Within PBEsol ΔSCF on r²SCAN+rVV10 geometries, a surface Al atom (bonded to 6 Ru and 2 Al, and to O of the adsorbate; 0.1 Å above the adsorbate-free surface's top heavy atom) beside intact adsorbed Ti(OMe)4 on bare, unpassivated (110) RuAl (adsorbate coverage of 1.00 per nm²) (remark: its lab check passed, but had no case like this; its calibration, in a metal, may not carry over) is found to have an Al 2p3/2 core-electron binding energy (CEBE) from EF on a scale anchored to one measured line of 72.28 eV. Within HSE06 ΔSCF on r²SCAN+rVV10 geometries, an Al atom (in C2H8AlHfO3; bonded to 2 O and 2 C) of the adsorbed product of the step Hf-O-H* + AlMe3 → Hf-O-AlMe2* + CH4 (earlier: HfCl4 binds at O-H and loses Cl as HCl, then H2O replaces the grafted group's Cl with OH, releasing HCl (three times)) on α-cristobalite SiO2(101) with 4.9 Q³ silanols/nm² (adsorbate coverage of 0.61 per nm²) (remark: its lab check passed, but had no case like this; its calibration, in a metal, may not carry over; the product may have lower forms) is found to have an Al 2p3/2 core-electron binding energy (CEBE) from the adsorbate-free substrate's vacuum level on a scale anchored to one measured line of 78.78 eV. Within HSE06 ΔSCF on r²SCAN+rVV10 geometries, a surface Al atom (bonded to F and 3 N; 1.7 Å below the adsorbate-free surface's top heavy atom) beside reacted AlMe2Cl (split into C2H6Al (on Al and F) and Cl (on Al)) on partially F-terminated AlN(0001) (three F to every four top Al atoms) (adsorbate coverage of 1.00 per nm²) (remark: its lab check passed, but had no case like this; the slab has an unscreened polarization field; the slab's own field lowers the top's lines by roughly 0.55 eV against the substrate's; its calibration, in a metal, may not carry over; other products may be lower) is found to have an Al 2p3/2 core-electron binding energy (CEBE) from the adsorbate-free substrate's vacuum level on a scale anchored to one measured line of 79.74 eV. An Al atom (in C2H6Al; bonded to 2 C, and to Ge and Si of the surface) of reacted AlMe3 (split into C2H6Al (on Ge and Si) and CH3 (on Si)) on bare Si0.5Ge0.5(100) in the p(2×2) buckled-dimer reconstruction (adsorbate coverage of 0.82 per nm²) was studied in PBEsol ΔSCF on r²SCAN+rVV10 geometries (remark: its lab check passed, but had no case like this; one random arrangement of the alloy; its calibration, in a metal, may not carry over; other products may be lower), where its Al 2p3/2 core-electron binding energy (CEBE) from the adsorbate-free substrate's vacuum level on a scale anchored to one measured line equals 78.82 eV. A surface Al atom (bonded to 3 O, and to O of the adsorbate; 0.2 Å below the adsorbate-free surface's top heavy atom) beside adsorbed atomic O on clean amorphous Al2O3 surface (adsorbate coverage of 0.90 per nm²) was studied in r²SCAN ΔSCF on r²SCAN+rVV10 geometries (remark: one small patch, and a learned potential made the glass; its calibration, in a metal, may not carry over), where its Al 2p3/2 core-electron binding energy (CEBE) from the adsorbate-free substrate's vacuum level on a scale anchored to one measured line equals 79.86 eV. Within PBEsol ΔSCF on r²SCAN+rVV10 geometries, a surface Al atom (bonded to 6 Ni and 4 Al, and to S of the adsorbate; level with the adsorbate-free surface's top heavy atom; one of 2 alike) beside reacted COS (split into CO (on Ni) and S (on Al and Ni)) on bare, unpassivated (110) NiAl (adsorbate coverage of 1.08 per nm²) (remark: its lab check passed, but had no case like this; its calibration, in a metal, may not carry over; other products may be lower) is found to have an Al 2p3/2 core-electron binding energy (CEBE) from EF on a scale anchored to one measured line of 72.82 eV. Within RPBE ΔSCF on r²SCAN+rVV10 geometries, an Al atom (bonded to 3 Cl, and to 3 Rh of the surface) of intact adsorbed AlCl3 on bare Rh(111) (coverage 1.01 per nm²) (remark: its lab check passed, but had no case like this; its calibration, in a metal, may not carry over; at best metastable, as a reacted form is lower) is found to have an Al 2p3/2 core-electron binding energy (CEBE) from EF on a scale anchored to one measured line of 73.54 eV. Within RPBE ΔSCF on r²SCAN+rVV10 geometries, an Al atom (bonded to 3 Cl, and to O of the surface) of intact adsorbed AlCl3 on Ru(0001)-(2×2) with 0.25 ML of O in hcp sites (adsorbate coverage of 0.99 per nm²) (remark: its lab check passed, but had no case like this; its calibration, in a metal, may not carry over) is found to have an Al 2p3/2 core-electron binding energy (CEBE) from EF on a scale anchored to one measured line of 74.34 eV.